formula & symmetry & system & method & remark & result \\
\hline
IrAl & Pm-3m & randomly placed W atoms on Ir sites, 6.1 per 100 lattice sites, or 12% of the Ir sites & DFT-PBEsol & - & rms displacement u$_{rms}$ of atoms from their lattice sites 0.07 Å; maximum principal strain of any cell against the equal-volume ideal crystal, uncertainty up to 2 percentage points 0.4 % \\
slab model of the antipolar orthorhombic Pbca Hf$_{0.5}$Zr$_{0.5}$O$_2$ (211) surface (free-standing, 5 cation layers) & - & Miller indices w.r.t. a = 10.0, b = 5.2, c = 5.1 Å, alternating Hf/Zr planes, free in-plane lattice, areas normalized to the unrelaxed cut, clean & r2SCAN+rVV10 & not checked against measurements & cation Bader charge averaged over cation layer 1 (layer 1 at the face with the higher vacuum level) 2.64 e; cation Bader charge averaged over cation layer 2 (layer 1 at the face with the higher vacuum level) 2.67 e; cation Bader charge averaged over cation layer 3 (layer 1 at the face with the higher vacuum level) 2.67 e; cation Bader charge averaged over cation layer 4 (layer 1 at the face with the higher vacuum level) 2.67 e; cation Bader charge averaged over cation layer 5 (layer 1 at the face with the higher vacuum level) 2.64 e \\
amorphous InGaZnO_x (In/Ga/Zn molar ratio 10/1/1) & - & O atom (neighbours In at 2.13 Å (which has 4 O), In at 2.21 Å (5 O), In at 2.38 Å (6 O), In at 2.40 Å (5 O); 2.5 Å from the defect) at an O vacancy (charge +2; the missing O was bonded to 4 In; nearest metals In at 2.3 Å, In at 2.5 Å, In at 2.5 Å, In at 3.1 Å and In at 3.6 Å) & LAK on r2SCAN geometries & such values missed their lab check; a learned potential made the glass; the sign means little, as η is near 1 & oxygen-17 quadrupolar coupling C_Q -1.36 MHz; η$_Q$ 0.87 \\
GaN (gallium mononitride) & - & nearest-neighbor O$_{N}$–V$_{N}$ pair, charge +1, spin 1/2, about Cs symmetry, nucleus: N with 4 Ga at 1.93 to 1.97 Å, 3.61 Å from the atom with the most spin, mean of 2 alike & DD-PBE0 on HSE06 geometries & - & a$_{iso}$(¹⁴N) 13.2 MHz; axial part b of the ¹⁴N hyperfine interaction (A∥ = a$_{iso}$ + 2b) 1.09 MHz; ¹⁴N nuclear quadrupole coupling constant -0.45 MHz; N↑ − N↓ in the atom's Voronoi cell 0.025 electrons \\
Ru(10-10) with 1.1 Br per nm² on its terrace & - & etch step *Ru + *Br → RuBr(g) (the Ru is an adatom, and takes Br from the terrace), 0.92 nm² cell & transition-state theory on RPBE//r2SCAN+rVV10 & not checked against measurements; another form of the site takes a further ligand with no barrier; its electronic state is in doubt; r2SCAN+rVV10's magnetism here may be an artefact; the products lie above the transition state & log10 of the rate constant of the barrier-crossing step at 25 °C, with k in s⁻¹ 6.0; log10 of the rate constant of the barrier-crossing step at 250 °C, with k in s⁻¹ 8.8; log10 of the rate constant of the barrier-crossing step at 600 °C, with k in s⁻¹ 10.3 \\
the gas-phase abstraction CoH(PF3)4 + OH → Co(PF3)4 + H2O & - & - & ωB97M-V//ωB97X-D3(BJ) & this method missed its lab check on transition metals' reaction enthalpies & ΔH$_{rxn}$ at 298 K -208.8 kJ/mol; reaction Gibbs energy Δ$_r$G at 100 °C and 1 bar -218.9 kJ/mol; reaction Gibbs energy Δ$_r$G at 200 °C and 1 bar -221.2 kJ/mol; reaction Gibbs energy Δ$_r$G at 300 °C and 1 bar -223.4 kJ/mol; reaction Gibbs energy Δ$_r$G at 400 °C and 1 bar -225.4 kJ/mol \\
adsorbed SiH$_2$I$_2$ on NiSi(111) (mixed Ni/Si termination, CH$_2$CHCH$_2$ precoverage 1.7 nm⁻²) & - & cell cross-section 1.16 nm^2 & rev-vdW-DF2 & this method missed its lab check on clean surfaces; an adsorbed state may be short-lived; it may split as it lands & E$_{ad}$ (negative = bound) -0.64 eV \\
amorphous HfO2 on amorphous InGa3Zn2O8 & - & O atom (bonded to 1 H at 0.98 Å and 2 Hf at 2.22 to 2.40 Å; bonded to the added H; 0.7 Å into the amorphous InGa3Zn2O8 from the interface) at interstitial H (charge +1; 0.9 Å into the amorphous InGa3Zn2O8 from the interface) in a stack & PBEsol ΔSCF on HSE06 geometries & atoms' shifts narrowly missed their lab check; one small model of the interface & oxygen 1s binding energy minus its average over the interior of the amorphous InGa$_3$Zn$_2$O$_8$ lacking the defect 0.54 eV; O 1s binding energy shift due to initial-state effects, relative to the line averaged over the interior of the amorphous InGa$_3$Zn$_2$O$_8$ before the defect is introduced 0.08 eV; screening contribution to the O 1s binding-energy shift with respect to the average inside the a-InGa$_3$Zn$_2$O$_8$ without the defect 0.46 eV \\
ZnS (zinc monosulfide) & No. 216 & tensile axis ∥ [100], all other σ$_{ij}$ = 0 & DFT (r2SCAN) & past the first instability in r2SCAN & separation of the zinc–sulfur neighbours most extended by the load at 47.5% applied tensile strain 2.648 Å; separation of the zinc–sulfur neighbours most extended by the load at 50% applied tensile strain 2.671 Å; separation of the zinc–sulfur neighbours most extended by the load at 52.5% applied tensile strain 2.694 Å; separation of the zinc–sulfur neighbours most extended by the load at 55% applied tensile strain 2.714 Å; separation of the zinc–sulfur neighbours most extended by the load at 57.5% applied tensile strain 2.729 Å \\
amorphous In-Ga-O with In:Ga = 1:2 & - & O atom (of a hydroxyl; neighbours Ga at 1.88 Å (which has 4 O), Ga at 1.91 Å (5 O); H at 0.984 Å; 0.98 Å from the defect) at interstitial H (charge +1; as a hydroxyl; nearest metals Ga at 2.6 Å, Ga at 2.6 Å, Ga at 2.7 Å, Ga at 3.1 Å and In at 3.3 Å) & LAK on r2SCAN geometries & such values missed their lab check; a learned potential made the glass; includes a lasting rearrangement of the glass; the sign means little, as η is near 1 & oxygen-17 quadrupolar coupling C_Q 6.23 MHz; η$_Q$ 0.91 \\
indium aluminum arsenide InAl$_3$As$_4$ & No. 215 & Ti$_{i}$ defect, alloy with ordered site occupancies & r2SCAN with HSE06 band edges & a lower state may be missing & ZPL position for electron capture by a center of charge +2 1.47 eV; lattice reorganization energy λ (e⁻ capture, initial q = +2) 0.13 eV; average vibrational quantum for electron capture by a centre of charge +2 34 meV; lower limit of the Huang-Rhys parameter for electron capture at q = +2 3.7; classical activation energy for non-radiative electron capture by a centre of charge +2 3.53 eV; full width at half maximum of the emission band at 300 K for electron capture at charge +2 0.20 eV \\
adsorbed Cl atom on Cl-precovered Rh(211), precoverage 5.6 × 10¹⁴ cm⁻² & - & cell cross-section 1.07 nm^2 & RPBE//rev-vdW-DF2 & the same calculation in rev-vdW-DF2 missed its lab check on clean surfaces & E$_{ad}$ (negative = bound) -2.14 eV; adsorption energy difference from the bare surface (positive if weaker) 1.26 eV \\
Al(C2H5)3 adsorbed on Al-terminated γ-TiAl(110) precovered with 17.5 F per nm² & - & 1.37 nm² cell & rev-vdW-DF2 & this method missed its lab check on clean surfaces; the surface itself rearranges; the layer has a lower arrangement that the search missed; the search may have missed a lower arrangement of the layer; may include a further rebuilding of the surface & E$_{ad}$ (negative = bound) -1.02 eV \\
rutile tin(IV) oxide & No. 136 & P$_{O}$ defect, spin state with total moment 0 μB for defect charge +7 and 1 μB for defect charge +6, metastable form of the defect at charge +6 & HISS & it has rearranged away from the named sites; one charge is never the lowest (negative U); an unsure charge correction; such barriers missed their lab check, and real ones can be far lower & classical activation energy for hole capture at charge +6, from the CC diagram 0.24 eV \\
amorphous Ga-Zn-O with Ga:Zn = 1:1 & - & Zn atom (bonded to 4 O; 2.61 Å from the defect) at interstitial H (charge +1; as a hydroxyl; nearest metals Ga at 2.4 Å, Zn at 2.6 Å, Zn at 2.6 Å, Ga at 2.6 Å and Zn at 2.7 Å) & HSE06 on r2SCAN geometries & such values missed their lab check; a learned potential made the glass; the sign means little, as η is near 1 & ⁶⁷Zn quadrupolar coupling constant C_Q -19.2 MHz \\
bare rutile GeO2(110) & - & ordered monolayer of C6H6O (R-OH → RO* + H*, R = phenyl, H* on a surface anion), 4.2 molecules per nm², 3 per cell & BEEF-vdW on rev-vdW-DF2 geometries & this kind of calculation missed its lab check; sensitive to the slab's thickness; such changes were mostly too negative; protons moved, so the layer isn't quite the equation's product & work function shift relative to the uncoated surface, from the vacuum potential step in the absence of band bending -1.54 eV \\
amorphous-phase Na$_2$Si$_2$O$_5$ & - & one H2 molecule, lowest-energy site in one cell, centered 2.57 Å from the nearest atom of the pristine glass, shortest contact H–Na 2.51 Å & r2SCAN on r2SCAN+rVV10 geometries & not checked against measurements; a learned potential made the glass & binding energy of the dissolved species in the host (free gas as zero, negative if bound) -0.10 eV \\
the reaction Ir(acac)(CO)2(g) + B2H6(g) → Ir(s) + 3/2 C2H4(g) + 4 CO(g) + 1/2 H2(g) + 2 BH3(g) & - & acac: acetylacetonate & r2SCAN+rVV10//rev-vdW-DF2 & this method missed its lab check, putting depositions too far uphill & ZPE-uncorrected reaction energy (electronic energies only) 7.36 eV; Gibbs reaction energy at 200 °C, all gases at 1 bar each 2.39 eV; Gibbs reaction energy at 300 °C, all gases at 1 bar each 1.49 eV; Gibbs reaction energy at 400 °C, all gases at 1 bar each 0.59 eV \\
polar o-phase HfO$_2$ (Pca2_1) doped with Sr on 3.12% of cation sites, with 1.56% of the O sites vacant for charge compensation and a further 3.12% vacant uncompensated & - & stress-free boundary conditions, one quasirandom Hf$_{31}$SrO$_{61}$ simulation cell, whole-cell polarization switching that swaps polar and spacer layers & DFT-PBEsol & the same calculation in r2SCAN+rVV10 missed its lab check; real films switch at far lower fields & intrinsic coercive field from the maximum slope of the switching path, forward 14.5 MV/cm; E$_c$,int from the path's maximum slope, backward direction 10.3 MV/cm \\
Mo$_2$C (molybdenum hemicarbide) & No. 60 & niobium interstitial migration, a < c < b & optB86b-vdW on r2SCAN geometries & not checked against measurements & energy barrier for migration parallel to [20$\bar{1}$] 1.41 eV; migration barrier in all three dimensions 1.51 eV; highest saddle-point energy along the Nb diffusion path relative to bulk Nb 6.32 eV; energy of the true interstitial relative to the lowest-energy configuration, in which it occupies a host site 0.60 eV; migration barrier for purely interstitial diffusion, without occupying a host lattice site 0.91 eV \\
Cl migration (inward) at tetragonal WSi$_2$(112) (Si termination) & - & Cl coverage 1.2 nm⁻², inward, lowest-energy surface site → lowest-energy site at 2.15–4.3 Å depth & rev-vdW-DF2 & not checked against measurements; rough, as the saddle is mainly a motion of other atoms; the saddle leads to a state with a displaced host atom & change in the energy barrier on including zero-point energy 0 eV \\
monoclinic zirconium(IV) oxide & - & nearest-neighbor F$_{O}$–F$_{O}$ pair, charge +1, spin 1/2, on the O site with 3 Zr at a mean 2.09 Å and the O site with 3 Zr at a mean 2.09 Å, about C1 symmetry, nucleus: F with 3 Zr at 2.15 to 2.29 Å, part of the defect, 2.21 Å from the atom with the most spin & DD-PBE0 on HSE06 geometries & - & Fermi contact hyperfine constant for ¹⁹F 5.05 MHz; ¹⁹F axial hyperfine parameter (A∥ − a$_{iso}$)/2 23.8 MHz; N↑ − N↓ in the atom's Voronoi cell 0.045 electrons \\
monoclinic hafnium(IV) oxide & No. 14 & nearest-neighbor C$_{O}$–Zr$_{Hf}$ pair, charge +3, spin 1/2, on the O site with 3 Hf at a mean 2.08 Å, about C1 symmetry, nucleus: Zr with 6 O at 2.01 to 2.22 Å and 1 C at 2.63 Å, part of the defect, 2.63 Å from the atom with the most spin & r2SCAN on HSE06 geometries & the isotropic part lacks core polarization; in a test radical the isotropic part was over 25% off the all-electron value & anisotropic component (A∥ − A$_{iso}$)/2 of the ⁹¹Zr hyperfine tensor -0.80 MHz \\
aqueous cleavage of the Si-O bond of Si(OH)-O at a corner of the cage Si4O6, whose other corners bear H (a cluster model of SiO2) by water (helped by H3PO4) & - & with 3 extra explicit water molecules and 1 M etchant, via an associative route & ωB97M-V/SMD//B3LYP-D4 & this method missed its lab check & ΔG$_{RC}$ relative to isolated reactants (T = 25 °C) 22.3 kJ/mol; ΔG‡(TS1) vs. separated reactants (Si–O formation, 25 °C) 48.1 kJ/mol; Gibbs free energy change for forming the intermediate adduct from the separated reactants at 25 °C 41.0 kJ/mol; Gibbs free energy of TS2 (Si–O bond cleavage with 2 H transfers) relative to the separated reactants at 25 °C 63.0 kJ/mol; ΔG$_{PC}$ relative to isolated reactants (T = 25 °C) -34.9 kJ/mol \\
melt-quenched amorphous InGaZnO$_4$ (quench rate 3 K/ps) & - & O atom (neighbours Ga at 1.81 Å (which has 5 O), Ga at 1.83 Å (3 O), In at 2.17 Å (5 O); 3.46 Å from the defect) at an O vacancy holding one H (charge -1; as H on metal; the missing O was bonded to 3 Ga; nearest metals Ga at 1.7 Å, Ga at 2.0 Å, Ga at 2.2 Å, Ga at 3.0 Å and Zn at 3.3 Å) & HSE06 ΔSCF on r2SCAN geometries & not checked against measurements; a learned potential made the glass; metals trap two of the electrons, and in HSE06 such forms are almost never as stable as charge +1; without the cell's charged background, about 0.2 eV higher per unit of positive charge & O 1s BE shift vs. mean O BE of the defect-free film -0.14 eV \\
corundum (aluminum(III) oxide) & - & nearest-neighbor C$_{O}$–Ge$_{Al}$ pair, charge 0, spin 1/2, about C1 symmetry, nucleus: Al with 5 O at 1.86 to 2.05 Å and 1 C at 2.03 Å, 2.03 Å from the atom with the most spin & DD-PBE0 on HSE06 geometries & - & aluminum-27 nuclear quadrupole coupling eQV_zz/h -6.53 MHz; N↑ − N↓ in the atom's Voronoi cell 0.041 electrons \\
free-standing (111) slab of polar orthorhombic (Pca21) HfO$_2$ with 6 cation layers & - & c polar, 90 Å² 1×2 cell, 2 × (OH⁻ on the P+ surface, H⁺ on the P− surface), 2 Al replacing Hf in the outermost cation layer at P+, 1 oxygen vacancy per cell & r2SCAN on r2SCAN+rVV10 geometries & not checked against measurements; includes a lasting rearrangement of the host & Al solution energy referenced to α-Al2O3 and m-HfO$_2$ 0.271 eV per Al \\
[Fe(C$_2$H$_7$NO)(OH)(H$_2$O)$_2$]⁺(aq) & - & distorted trigonal bipyramidal, quintet, ligand bound by 1 alcohol OH and 1 amine N, protonated at coordinated alcohol O; ligand, in any protonation state: ethanolamine & B3LYP-D4/C-PCM with no outer waters & - & Fe–N(amine) bond length 2.153 Å; interatomic distance between Fe and the ligand's alcohol OH 2.254 Å; Fe–O$_{OH}$ distance 1.909 Å; shortest Fe–O(water) distance 2.125 Å; longest Fe–O(aqua) distance 2.205 Å \\
rearranged fluorinated (10$\bar{1}$0)-oriented wurtzite ZnO surface with F, after adsorption of 6.0 × 10¹⁴ HF molecules/cm² & - & 1.34 nm^2 surface supercell & HSE06//r2SCAN+rVV10 & a rebuilt layer, which a real surface needn't reach & shift of the vacuum level from the unmodified surface, relative to the potential deep in the slab -0.56 eV \\
a single Ag adatom on two layers of pseudomorphic Ag on Pt(111) & - & - & r2SCAN+rVV10 & not checked against measurements; the slab's magnetism may be an artefact; the added element's arrangement is assumed & minimum activation energy for surface diffusion by hopping 0.038 eV \\
interstitial O near the interface of amorphous ZrO2 on amorphous Al2O3 & - & 5.3 Å into the amorphous ZrO2 from interface 1, bonded to 1 O + 2 Zr at charge +2, bonded to 3 Zr at charge -2, Fermi level at the VBM of amorphous ZrO2, against O2 molecules & hybrid DFT (HSE06) & one site in one model; not converged with the cell's size; its depth differs with its charge; not checked against measurements & E^f (q = -1) 3.18 eV; E^f (q = -2) 4.10 eV \\
Si$_2$N$_2$O (disilicon dinitride oxide) & No. 36 & Fe$_{Si}$ defect, spin magnetic moments of 5 and 4 μB in charge states -1 and -2, respectively & hybrid DFT (HSE06) & such barriers missed their lab check, and real ones can be far lower & classical e⁻ capture barrier (CCD curve crossing, q$_{initial}$ = -1) 0.52 eV; activation barrier for capture of an electron at charge -1, Marcus model 0.45 eV \\